Calculated properties

CoTe6O13 [P-1] | r²SCAN+U | mean on site force constant (Co) 133 N/m | mean on site force constant (Te) 391 N/m | mean on site force constant (O) 194 N/m
In6ReO12 [R-3] | DFT (r2SCAN) | mean on site force constant (In) 249 N/m | mean on site force constant (Re) 583 N/m | mean on site force constant (O) 195 N/m